* Mg_In point defect close to the interface of amorphous HfO₂ on amorphous In₃GaZn₂O₈, 3.2 Å into the a-In₃GaZn₂O₈ from interface 1: r2SCAN (remark: one site in one model; a metastable level in HSE06; the glass itself may hold the carrier; the same calculation in HSE06 missed its lab check) ε(+1/0) − E_VBM, a-In₃GaZn₂O₈ 0.35 eV
* V_O plus 2 N replacing 2 neighboring O, near the a-Al₂O₃/a-In₃GaZn₂O₈ heterointerface, 0.4 Å into the a-Al₂O₃ from interface 1: r2SCAN (remark: one site in one model; the glass itself may hold the carrier; the same calculation in HSE06 missed its lab check) ε(+1/0) − E_VBM, a-In₃GaZn₂O₈ 0.91 eV